1T-platinum disulphide (P-3m1) was studied in r2SCAN+rVV10, where its density equals 7.68 g/cm³, its energy above competing phases equals -99 meV/atom and its cohesive energy equals 4.54 eV/atom. In experiments on it, the density is 7.66 g/cm³ (hexagonal, powder) and the cohesive energy is 4.25 eV per atom (heats of formation).
RbAl2PS6 (I422) was studied in r2SCAN, where its density equals 2.06 g/cm³ and its cohesive energy equals 3.95 eV/atom.
K2CaBeF6 (Fm-3m) was studied in r2SCAN, where its density equals 3.12 g/cm³, its energy above competing phases equals 153 meV/atom and its cohesive energy equals 4.73 eV/atom.
Pd15P2 (R-3) was studied in r2SCAN, where its density equals 10.83 g/cm³, its energy above competing phases equals 3 meV/atom, its cohesive energy equals 4.29 eV/atom and its states at Fermi level equals 0.35 per eV per atom.
CaFeSiN3 (Cc) was studied in r2SCAN, where its density equals 3.79 g/cm³ and its cohesive energy equals 5.29 eV/atom.
Within r2SCAN, LiNdO2 (P21/c) is found to have a density of 6.15 g/cm³ and an energy above competing phases of -9 meV/atom.
Rb2Mg3SiAs4 (C222) was studied in r2SCAN, where its density equals 3.49 g/cm³, its energy above competing phases equals -10 meV/atom and its cohesive energy equals 2.98 eV/atom.
WReCo2Si2 (Cmc21) was studied in r2SCAN, where its density equals 12.80 g/cm³, its energy above competing phases equals -5 meV/atom, its cohesive energy equals 6.06 eV/atom and its states at Fermi level equals 0.29 per eV per atom.
Within r2SCAN+rVV10, K2MgHfS4 (P2/m) is found to have a density of 3.77 g/cm³, an energy above competing phases of -4 meV/atom and a cohesive energy of 4.56 eV/atom.
Within r2SCAN, R-phase titanium nickelide (P-3) is found to have a density of 6.64 g/cm³, an energy above competing phases of 34 meV/atom and a states at Fermi level of 0.70 per eV per atom. Experimentally, TiNi (austenite, Pm-3m) has a density of 6.45 g/cm³ (typical value for wire).
Within r2SCAN, Rh3CdPbS2 (R-3m) is found to have a density of 8.93 g/cm³, an energy above competing phases of -1 meV/atom, a cohesive energy of 4.20 eV/atom and a states at Fermi level of 0.46 per eV per atom.
Within PBE, CaNiSb (Pnma) is found to have a density of 5.82 g/cm³, an energy above competing phases of -36 meV/atom, a cohesive energy of 3.79 eV/atom and a states at Fermi level of 0.58 per eV per atom.